Calculated properties

lanthanum manganese chromium oxide LaMn₃Cr₄O₁₂ [C2/c, no. 15] / r2SCAN+U / largest site-resolved magnetic moment 3.50 μ_B / magnetization 1.25 T / energy of the lowest non-ferromagnetic order relative to the ferromagnetic state 2 meV per magnetic atom